1. N on O's site in amorphous Ga-Zn oxide (Ga:Zn = 2:1), at an O site originally bonded to Ga at 1.83 Å, Ga at 1.84 Å, Zn at 2.02 Å, Fermi level at the conduction band minimum, against ½N2 and ½O2: HISS (remark: a learned potential made the glass; not checked against measurements, and a related check on crystals missed; a single hole may be bound too weakly; one site in one model) ΔE_f (charge 0) 4.65 eV
2. Ga vacancy near the HfO2/GaN(0001) interface, 6.1 Å from interface 1 on the GaN side, GaN (0001) (Ga face) meets HfO2, 4 N bonded site, E_F − E_VBM(GaN) = 0, elemental reference α-Ga: r2SCAN (remark: one site in one model; not checked against measurements) ΔE_f, charge state 0 7.45 eV, ΔE_f, charge state -1 8.38 eV
3. SiH3SiHSiH3 adsorbed on a silicon-terminated C54 TiSi2(111) surface already carrying 10.3 CH3 per square nanometer, 1.36 nm² of surface per periodic cell: RPBE//rev-vdW-DF2 (remark: the same calculation in rev-vdW-DF2 missed its lab check on clean surfaces; the surface itself rearranges; the layer has a lower arrangement that the search missed; may include a further rebuilding of the surface) formation energy ΔE_f with respect to gaseous SiH4 and H2 1.81 eV
4. HCO on EtCp-precovered Rh(111) (1.9 EtCp/nm²), 1.57 nm² of surface per periodic cell: RPBE//rev-vdW-DF2 (remark: the same calculation in rev-vdW-DF2 missed its lab check on clean surfaces) ΔE_form with CH4, H2O and H2 gases as the energy reference 2.04 eV
5. interstitial H near the interface of SiO2 on 4H-SiC(1-100), 1.7 Å into the amorphous SiO2 from interface 1, bonded to 1 O at charge +1, bonded to 1 O at charge -1, Fermi level at the VBM of 4H-SiC, against H2 molecules: HISS (remark: one site in one model; not checked against measurements) ΔE_f, charge state +1 -1.30 eV
6. ZrBr adsorbed on Al-terminated D023-ZrAl3(110): RPBE//rev-vdW-DF2 (remark: the same calculation in rev-vdW-DF2 missed its lab check) formation energy with Zr(s), HBr(g) and H2(g) as reference states -2.09 eV
7. AlH(CH3) on Al/Cu-terminated θ-CuAl2(101): RPBE//rev-vdW-DF2 (remark: the same calculation in rev-vdW-DF2 missed its lab check) formation energy relative to Al(s) and CH4(g) 0.44 eV
8. SiHI2/Mo3Si(110) (Si termination, CO precoverage 3.0 nm⁻²), 1.35 nm² of surface per periodic cell: rev-vdW-DF2 (remark: this method missed its lab check on clean surfaces) ΔE_form with HI, SiH4 and H2 gases as the energy reference -3.35 eV
9. interstitial oxygen near the interface between amorphous Al2O3 and the underlying amorphous InGa3Zn2O8, 0.8 Å into the amorphous InGa3Zn2O8 from interface 1, bonded to 1 O + 1 Zn at charge +1, bonded to 1 Al + 1 Ga + 1 Zn at charge -2, Fermi level at the VBM of amorphous InGa3Zn2O8, against O2 molecules: HSE06 (remark: one site in one model; not checked against measurements) ΔE_f, charge state +1 -0.72 eV, ΔE_f, charge state 0 0.97 eV
10. Ga in place of Si near the interface of amorphous SiO2 atop amorphous InGaZnO4 in model 2, 1.6 Å into the amorphous SiO2 from interface 1, at a site bonded to 4 O, Fermi level at the VBM of amorphous InGaZnO4, against α-Ga and Si: HSE06 (remark: one site in one model; a hybrid's energy for a metal is a doubtful reference; not checked against measurements) ΔE_f, charge state -1 6.14 eV
11. amorphous indium zinc oxide (In:Zn = 2:1 in atomic ratio) with interstitial oxygen, at a site where it rests at charge 0 as a peroxide ion, with O bonded to In at 2.26 Å, In at 2.31 Å, In at 2.34 Å, and O bonded to In at 2.22 Å, In at 2.33 Å, Zn at 2.47 Å, Fermi level at the conduction band minimum, against ½O2: DD-PBE0 (remark: a learned potential made the glass; not checked against measurements, and a related check on crystals missed; one site in one model; includes a lasting rearrangement of the glass) ΔE_f (charge -2) -1.36 eV
12. Ni(C2H5)Cl adsorbed on the Al-terminated Ni2Al3(10-11) surface: r²SCAN+rVV10//rev-vdW-DF2 (remark: the same calculation in rev-vdW-DF2 missed its lab check) ΔE_form (ref. Ni(s), CH4(g), HCl(g), H2(g)) -1.42 eV